1. monoclinic C₆H₁₂Cl₂MnN₄O₂ in P2₁/c: r²SCAN+rVV10 formation enthalpy -0.48 eV/atom
2. FeCo2 in P-3m1: DFT (r2SCAN) (remark: metallic, and in good metals electrons carry most of the heat) B/G 2.00, longitudinal sound velocity 6.25 km/s, sound velocity v_T (shear mode) 3.42 km/s, Debye velocity 3.81 km/s, T_D 507 K, amorphous limit of the lattice thermal conductivity 1.5 W/m·K
3. trigonal SrIrTeO₆ in P-31c: DFT (r2SCAN) maximum spin moment within an atomic sphere 0.46 Bohr magnetons
4. monoclinic C₁₁H₁₆ClN₅O₂ in Cc: r²SCAN+rVV10 shifted to the HSE06 gap refractive index for 589 nm light polarised parallel to the b-axis 1.67, 589 nm refractive index for polarization 6° off the c-axis 1.70, RI at 589 nm (almost normal to the bc plane) 1.84
5. ScMnGa2 in Cmcm: DFT (r2SCAN) reflectance at a wavelength of 450 nm 48 %, reflectance at a wavelength of 550 nm 55 %, reflectance at a wavelength of 633 nm 57 %, reflectance at a wavelength of 650 nm 57 %
6. cubic Cs₄PbU₃O₁₂ in Im-3m: DFT (r2SCAN) Bader partial charge averaged over Cs sites 0.85 e, Bader partial charge averaged over Pb sites 1.48 e, Bader partial charge averaged over U sites 2.96 e, Bader partial charge averaged over O sites -1.15 e
7. orthorhombic ordered Cu₃In₀.₅Al₀.₅ in Pmm2: DFT (r2SCAN) average volume of copper atoms by Bader partitioning 13.3 Å^3, average volume of indium atoms by Bader partitioning 15.8 Å^3, average volume of aluminum atoms by Bader partitioning 8.1 Å^3
8. rock-salt europium selenide: r²SCAN+rVV10 real part of the dielectric function at 633 nm 4.1, imaginary part of the dielectric constant at a wavelength of 633 nm 2.2
9. orthorhombic Ca₃Cu₄Sn₄ in Immm: DFT (r2SCAN) lightness in the CIE L*a*b* color space 71, a* 2, colour coordinate b* -4, CIELAB chroma C* 5
10. Ca2MgIn in Fm-3m: DFT (r2SCAN) reflectance at a wavelength of 450 nm 66 %, reflectance at a wavelength of 550 nm 65 %, reflectance at a wavelength of 633 nm 57 %, reflectance at a wavelength of 650 nm 56 %
11. monoclinic KMoBr₆ in C2/c: r²SCAN+U+rVV10 Bader partial charge averaged over K sites 0.85 e, Bader partial charge averaged over Mo sites 1.77 e, Bader partial charge averaged over Br sites -0.44 e
12. tetragonal La₂ZrN₂S₂ in I4/mmm: DFT (r2SCAN) effective hole mass parallel to the ab plane 0.32 m_e, hole effective mass along c 4.4 m_e
13. Pd6P in P21/c: DFT (r2SCAN) reflectance at a wavelength of 450 nm 54 %, reflectance at a wavelength of 550 nm 56 %, reflectance at a wavelength of 633 nm 60 %, reflectance at a wavelength of 650 nm 61 %
14. MnPd6Au2 in C2/m: DFT (r2SCAN) d_NN(Mn–Pd) 2.77 Å, d_NN(Pd–Au) 2.77 Å, closest Pd–Pd contact distance 2.77 Å
15. tetragonal iron(II) niobate (FeNb₂O₆) in P4₂/mnm: r²SCAN+U mass density 5.36 g/cm3
16. monoclinic C₆H₁₀Ba₂O₁₂S₂ in P2₁/m: r²SCAN+rVV10 energy above the convex hull 148 meV atom⁻¹, cohesive energy of the solid 4.79 eV/atom, mass density 2.83 g/cm3